Calculated properties

Fe5Sn [P-3m1], (10-10) surface, 10.6 Å film by HSE06 hybrid DFT (remark: doubtful: it includes the strain energy of another functional's geometry) => surface energy 1.91 J m-2